BiZr3 in #82 / r²SCAN / elongation of the equilibrium crystal shape 1 / degree of flatness of the equilibrium particle shape 1.02 / percentage area of the main crystallographic form in the equilibrium habit 31 % / weighted surface energy γ̄ (Wulff shape) 1.33 J m-2 / energy of formation for a particle 5 nanometres in size -0.073 eV per atom / Wadell sphericity of the Wulff polyhedron 0.96